Computed values

## lead magnesium selenide PbMg$_2$Se$_3$ in P$\bar{3}$m1, #164
PET-OMat-S (machine-learned potential) results
remark: without LO-TO splitting
highest zone-center phonon frequency: 293 cm⁻¹

## 1T-HfSe$_2$, (0001) plane strained biaxially by +2%
PBE+D3(BJ) results
remark: without LO-TO splitting
highest zone-center phonon frequency: 210 cm⁻¹